Simulation summary

perovskite-type SrZrO3 co-doped on the Sr sublattice with 1 Bi and 1 Li per 8 formula units, lowest-energy configuration found, zero stress, space group Pm, pseudocubic axes with a ≤ b ≤ c by GGA-PBEsol (remark: the same calculation in r2SCAN+rVV10 missed its lab check; the cell is polar, so this may be a frozen ferroelectric's response) => a-axis soft-mode frequency 61 1/cm, soft-mode frequency ωs in the b direction 205 1/cm, soft-mode frequency (E ∥ c) 57 1/cm, soft-mode share of the a-axis lattice permittivity 0.11, fractional soft-mode contribution to ε_ion along b 0.23, soft-mode dielectric strength normalised to the sum over all polar phonons (E ∥ c) 0.27
AbC/BcA-stacked PtSSe over HfS2 (S, Pt and Se planes from the bottom up), bottom-up stacking notation, uppercase anions, strained into a commensurate 1×1 cell by DFT-LDA (remark: not checked against measurements) => relative stacking energy (AbC AbC taken as zero) 41.80 meV per unit cell, interlayer distance between facing atomic planes 2.894 Å, electrostatic potential step Δφ across the slab (vacuum above minus below) 657.5 mV, rigid-layer shear mode frequency 11.8 1/cm, interlayer breathing mode of rigid layers 29.8 1/cm
alpha-aluminum oxide, Mg substituting for Al, net spin moment: 1 μB for charge 0, 0 μB for charge -1 by HISS => mass-weighted displacement ΔQ between charge states 0 and -1 1.72 amu^½ Å, max. atomic displacement, 0/-1 0.17 Å
a (110) superlattice of perovskite BaTiO3 and BaSnO3, 1 and 1 cation planes in turn, stress-free by r²SCAN+rVV10 (remark: not checked against measurements) => excess energy over a mechanical mixture of 0.5 perovskite BaTiO3 and 0.5 perovskite BaSnO3 -19.0 meV per formula unit
reaction Ir(EtCp)(cod)* → Ir(EtCp)* + cod* on Ir(111) precovered with 3.7 CO per nm², 1.61 nm² cell, cod: 1,5-cyclooctadiene by r²SCAN+rVV10//rev-vdW-DF2 (remark: the same calculation in rev-vdW-DF2 missed its lab check on clean surfaces' barriers; the barrier may be too high, as the path starts above the reactants' lowest state; a lower path, on which other bonds change too, may exist; DFT didn't follow the whole path) => Ea from the adsorbed reactant 1.80 eV, TS energy vs. gas-phase reactant -0.01 eV
initially clean Cu(100) surface with Cl at a coverage of 1.0 × 10¹⁴ cm⁻², recoil ejection of Cu from the surface, outward normal kick, Cu site with 8 Cu-Cu and 1 Cu-Cl bonds to the surface, 1.67 Å down from the uppermost atom, 1.01 nm² surface cell at 0 K by PBEsol on r²SCAN geometries (remark: the same calculation in r2SCAN missed its lab check on differences between elements' cohesive energies) => frozen-geometry removal energy E_rem of neutral Cu 4.67 eV
hydroxylated anatase TiO2 (001) facet with 4.7 singly coordinated OH groups per nm², N atom (in C6H18N3O3Ti; bonded to 2 C and Ti; one of 3 alike) of the adsorbed product of the step O-Ti(NMe2)3* + O3 → O-Ti(NMe2)2(NMeCH2-OOOH)* (earlier: Ti(NMe2)4 binds at O-H and loses NMe2 as HNMe2), adsorbate coverage of 0.78 per nm² by r²SCAN ΔSCF on r²SCAN+rVV10 geometries (remark: not checked against measurements; the real surface's full reconstruction is left out; the product may have lower forms) => N 1s BE shift (ref. N bonded to 2 C and Ti in TDMAT gas) 0.47 eV, initial-state part of the N 1s shift (relative to N bonded to 2 C and Ti in gaseous Ti(NMe2)4) 1.31 eV, final-state (screening) part of the N 1s shift (relative to N bonded to 2 C and Ti in gaseous Ti(NMe2)4) -0.84 eV
cleavage by aqueous HF of the Sn–N bond in a Sn(OH)3-NHSn(OH)3 cluster modeling the oxidized surface of tin nitride, pathway with the entering group first bound to the metal, at 1 M etchant with 3 more explicit waters by r²SCAN-D4/SMD//B3LYP-D4 (remark: this method missed its lab check; includes the metal's uptake of water; the metal may hold too few waters; forms with a further bridge, which can be much lower, were left out) => ΔG of the intermediate vs. separated reactants (bond intact, new ligand other than H2O on the metal, 25 °C) -149.7 kJ/mol, Gibbs energy of the Sn–N cleavage/H-transfer transition state TS2 at 25 °C relative to the reactants at infinite separation -78.6 kJ/mol, Gibbs free energy of the product complex relative to the separated reactants at 25 °C -156.1 kJ/mol
uncovered (110) surface of GeO2 with the rutile structure, ordered monolayer of the phosphonic acid C18H39O3P (R-PO(OH)2 → RPO3H* + H*, R = octadecyl, H* on a surface anion), 2.8 × 10¹⁴ molecules/cm², 1 per cell by rev-vdW-DF2 (remark: this kind of calculation missed its lab check; sensitive to the slab's thickness) => z_max(molecules) − z_max(uncoated surface), excluding H atoms 13.2 Å
gaseous SeCl(NMe2), name: chloro(dimethylamido)selenium by binary-encounter-Bethe (BEB) theory on G0W0 levels//ωB97X-D3(BJ) (remark: not checked against measurements) => ⟨σ_ion v⟩ for Maxwellian electrons at kT_e = 2 eV 5.8e-16 m³/s, ⟨σ_ion v⟩ for Maxwellian electrons at kT_e = 3 eV 4.2e-15 m³/s, ⟨σ_ion v⟩ for Maxwellian electrons at kT_e = 5 eV 2.5e-14 m³/s, ⟨σ_ion v⟩ for Maxwellian electrons at kT_e = 10 eV 1.2e-13 m³/s
reaction HfCp2Cl2(g) + 0.541 Si3H8(g) → HfSi(s) + 1.607 CpH(g) + 0.623 SiCl2(g) + 0.9836 C2H4(g) + 0.7541 HCl(g) by r²SCAN+rVV10//rev-vdW-DF2 (remark: this method missed its lab check, putting depositions too far uphill) => electronic energy of reaction 3.63 eV, thermodynamic driving force as ΔG of reaction at 200 °C, each gas at 1 bar 1.98 eV, thermodynamic driving force as ΔG of reaction at 300 °C, each gas at 1 bar 1.62 eV, thermodynamic driving force as ΔG of reaction at 400 °C, each gas at 1 bar 1.28 eV
a-In–Ga–Zn–O with cation ratio In:Ga:Zn = 2:1:1, O atom (bonded to 3 In and 1 Ga; 3.55 Å from the defect) at interstitial H (charge +1; as a hydroxyl; nearest metals Ga at 2.3 Å, In at 2.6 Å, In at 2.8 Å, Ga at 3.1 Å and In at 3.2 Å) by r²SCAN (remark: such values missed their lab check; a learned potential made the glass; includes a lasting rearrangement of the glass) => electric quadrupole coupling constant C_Q of the O-17 nucleus 2.54 MHz, quadrupolar asymmetry parameter ηQ 0.49
pristine (100) face of MgO, ordered monolayer of the phosphonic acid C12H27O3P (R-PO(OH)2 → RPO3H* + H*, R = dodecyl, H* on a surface anion), 4.55 × 10¹⁴ molecules/cm², 2 per cell by rev-vdW-DF2 (remark: this kind of calculation missed its lab check; such changes were mostly too negative; protons moved, so the layer isn't quite the equation's product; the molecules pull a cation off the surface, and may etch it) => work function change upon coating (vacuum level shift, no band bending) 0.06 eV
O vacancy near the interface of SiO2 on relaxed Si0.25Ge0.75(001), 0.1 Å into the Si0.25Ge0.75 from interface 1, total charge 0, reaction: Si-Si + HF → Si-F + H-Si by r²SCAN + transition-state theory with a kT/h prefactor (remark: one path at one site in one model; an end point may not be fully relaxed; the path dips below its start; not checked against measurements) => log10(k_forward [s⁻¹]), ZPE included, at 125 °C -7.1, log10(k_forward [s⁻¹]), ZPE included, at 400 °C 1.3
BP (space group F-43m) doped with 6.7×10²⁰ cm⁻³ Ge occupying 1.56% of the B sublattice, periodic charge-neutral doping, pristine r2SCAN lattice constants, SOC not included by HSE06 on r²SCAN geometries (remark: not checked against measurements) => penetration of the Fermi level into the conduction band 0.180 eV
AlH(CH3)2Cl* dissociating to AlH(CH3)2* + Cl* on Al/Cu-terminated θ-CuAl2(101) by harmonic transition-state theory on rev-vdW-DF2 (remark: this method missed its lab check on barriers; a bond is so stretched that an adsorbate may be little more than its pieces) => decadic logarithm of the forward rate coefficient in s⁻¹ at 200 °C 9.7, decadic logarithm of the forward rate coefficient in s⁻¹ at 300 °C 10.2, decadic logarithm of the forward rate coefficient in s⁻¹ at 400 °C 10.6